compound  theory  log10 of the contact resistivity in Ω cm²
As replacing Ge at site 5 of an amorphous Ti0.50(Si,Ge)0.50 film in contact with Si0.5Ge0.5 (sample 11, coordination: 2 Ti, 2 Ge, 2 Si)  a tunnelling model on r2SCAN (VASP, relaxed)  -8.82
Al-doped a-Ti0.50Si0.50/Si contact (sample 6, dopant on Si site 4 in the film, coordination 6 Ti + 1 Si)  a tunnelling model on r2SCAN (VASP, unrelaxed)  -8.70
gallium replacing silicon at site 13, surrounded by 4 Ti, 2 Ge and 1 Si, in an amorphous Ti0.33(Si,Ge)0.67 film contacting Si0.5Ge0.5 (sample 4)  a tunnelling model on HSE06 + SOC  -8.65
B-on-Si defect in atomic layer 3 (site 1, next to 4 Si atoms) of the Si/amorphous Ti0.50Si0.50 junction, sample 21  a tunnelling model on r2SCAN (our DFT code, unrelaxed)  -9.41